(10-10) La3HfBi5 surface (space group P63/mcm), outermost layer La, subsurface Bi; r²SCAN+rVV10; surface energy 0.69 J/m2
Sr6TiO8 (space group Fm-3m), O vacancy (V_O), site 24e at 0.2 0 0; r²SCAN with HSE06 band edges (remark: further charges may be stable); transition level above valence band (+2/+1) 2.83 eV; transition level below conduction band (+2/+1) 1.92 eV; transition level above valence band (+1/0) 4.01 eV; transition level below conduction band (+1/0) 0.73 eV
(101) MnCo4Ga5 surface (space group P4/mmm), outermost layer CoGa, subsurface CoGa and MnGa; r2SCAN meta-GGA; outer atoms move out from slab middle (Ga) 0.03 Å; outer atoms move out from slab middle (Co) -0.07 Å
Zr3GeO8 (space group I-42m), (112) surface, ending in 2 O over O, from the bulk band edges; HSE06 hybrid DFT; electron affinity 3.35 eV